At the GGA-PBEsol level, AlB2N2P(100) surface [Imm2] (6.4 Å thick film) shows a nearest-neighbor distance averaged over all atoms of 1.532 Å, an extent of the slab's atomic coordinates along the surface normal of 5.445 Å and a minimum atomic pair distance r_min of 1.304 Å.
According to r²SCAN, CaBrCl(110) surface [P2/m] (7.1 Å thick film) has a nearest-neighbor distance averaged over all atoms of 2.713 Å, an extent of the slab's atomic coordinates along the surface normal of 5.783 Å and a minimum atomic pair distance r_min of 2.639 Å.
According to GGA-PBEsol, the (110) surface of MnCoAl2 [P4/mmm] (5.9 Å film) has a nearest-neighbor distance averaged over all atoms of 2.438 Å, an extent of the slab's atomic coordinates along the surface normal of 4.165 Å and a minimum atomic pair distance r_min of 2.382 Å.
According to r²SCAN, HfNbC2(11-20) surface [P-6m2] (6.4 Å thick film) has a nearest-neighbor distance averaged over all atoms of 2.132 Å, an extent of the slab's atomic coordinates along the surface normal of 4.845 Å and a minimum atomic pair distance r_min of 2.052 Å.
According to GGA-PBEsol, InAl2P2As(11-20) surface [P3m1] (6.0 Å thick film) has a nearest-neighbor distance averaged over all atoms of 2.394 Å, an extent of the slab's atomic coordinates along the surface normal of 4.636 Å and a minimum atomic pair distance r_min of 2.332 Å.
At the GGA-PBEsol level, epsilon-Cu3Sn(100) surface [Pmmn] (8.5 Å thick film) shows a nearest-neighbor distance averaged over all atoms of 2.609 Å, an extent of the slab's atomic coordinates along the surface normal of 6.787 Å and a minimum atomic pair distance r_min of 2.568 Å.
At the GGA-PBEsol level, the (100) surface of Au3In [Pmmn] (4.7 Å film) shows a nearest-neighbor distance averaged over all atoms of 2.903 Å, an extent of the slab's atomic coordinates along the surface normal of 2.547 Å and a minimum atomic pair distance r_min of 2.864 Å.
At the LDA level, MoIr(11-20) surface [P-6m2] (8.2 Å thick film) shows a nearest-neighbor distance averaged over all atoms of 2.589 Å, an extent of the slab's atomic coordinates along the surface normal of 6.615 Å and a minimum atomic pair distance r_min of 2.533 Å.